DFT results

Compound & System & Theory & Remark & E$_{seg}$ vs. substitutional solute in bulk Cu (E$_{seg}$ < 0: segregation favored) [eV] \\
\hline
Bi dopant in an asymmetrical Σ9 [1-10] (111)/(-1-15) tilt grain boundary of FCC Cu & solute at the Cu site with the most free volume, 1 atom per 1.00 nm² & r2SCAN meta-GGA & this method missed its lab check & -1.01 \\